Calculated properties

- MoWTi2Si2Ge6 [C2]: rev-vdW-DF2 ΔE_f -0.3 eV/atom
- Ba3HfSnPbO9 [P3m1]: BLYP ΔE_f -2.5 eV/atom
- InAlPAs [Cm]: LDA ΔE_f -0.4 eV/atom
- Na2PbBr4 [Cmmm]: LDA ΔE_f -1.5 eV/atom